Cr3Zn (Cmmm) | SevenNet-0 (machine-learned potential) | enthalpy of formation: 0.0 eV per atom
Ta5Mn4Fe (P4/mmm) | DFT (PBEsol) | DOS within ~0.2 eV of EF: 0.406 states/eV per atom | spin polarization ratio near the Fermi energy: 38.94 % | shear modulus (VRH average): 106.8 GPa | VRH Young's modulus: 281.2 GPa | elastic tensor component C11: 470.0 GPa | elastic tensor component C12: 145.9 GPa
SrTiH4 (R-3m), at a pressure of 2 GPa | r2SCAN meta-GGA | DOS within ~0.2 eV of EF: 0.323 states/eV per atom
Ga2Al2NP3 (Cm) | r2SCAN meta-GGA | a: 12.21 Å | unit cell dimension b: 3.662 Å | lattice constant c: 6.369 Å | ρ_calc: 3.564 g/cm3 | mean nearest-neighbor separation: 2.145 Å | ∠(a, c) of the conventional cell: 100.5 °
HfMoS2Te2 (P3m1) | RPA@r²SCAN | enthalpy of formation: -0.8 eV per atom
NbCo6Ag5 (Cmmm) | SevenNet-l3i5 (machine-learned potential) | incompressibility: 129 GPa
L12 VPd3, uniaxial strain ∥ [001]: +3% | BEEF-vdW | total magnetic moment per atom: 0.3 μ_B/atom
KCd2InS4 (I-42m) | DFT (PBEsol) | hole eff. mass (directional harmonic avg.): 0.560 m₀ | shear modulus (VRH average): 7.91 GPa | VRH Young's modulus: 22.04 GPa | elastic tensor component C11: 73.12 GPa | elastic tensor component C12: 46.00 GPa
EuSrTi2O6 (I-42m) | PBEsol+SOC | total magnetic moment per atom: 0.7 μ_B/atom
C6Br3F3 (C2/c) | rev-vdW-DF2 | V/N: 17 Å3/atom
CdGa2GeAs4 (I-42m) | r2SCAN meta-GGA | ρ_calc: 5.396 g/cm3 | mean nearest-neighbor separation: 2.470 Å | a: 5.813 Å | lattice constant c: 11.37 Å | ⟨dNN⟩ (Ge site, 4-fold coordination): 2.439 Å
Fe2TlTe3 (Cmcm), ↑↓↑↓ spin order | HSEsol | total magnetic moment per atom: 0.0 μ_B/atom